According to MACE-MPA-0 (machine-learned potential), Y2NiAg in Amm2 has a mean atomic volume of 22.7 Å³ per atom.

According to r2SCAN+D3(BJ)-ATM, Sb4O7 in P-1 has a hole eff. mass (directional harmonic avg.) of 1.740 m_0.

According to OFR2, Na3LiCl4 in Imm2 (remark: doubtful: the cell isn't fully relaxed) has a computed Eg of 5.06 eV.

At the r2SCAN meta-GGA level, SnHgAg2S3Se in Cm, No. 8 (+2% uniaxial strain along [010], other dimensions held) shows an average distance from each atom to its closest neighbor of 2.501 angstrom, a shortest Sn–X distance (X in the first shell) of 2.432 angstrom and a longest Sn–X distance (X = first-shell neighbor) of 2.559 angstrom.